Simulation summary

CO2 adsorption on Si(100)-2×1 with a single Cl on each atom of every dimer, associative (non-dissociative) adsorption at 0.85 nm⁻² / r2SCAN+rVV10 / closest-contact distance between adsorbate C and surface Cl atoms not bonded to each other: 3.36 Å / largest C-O bond length change upon adsorption: 0.001 Å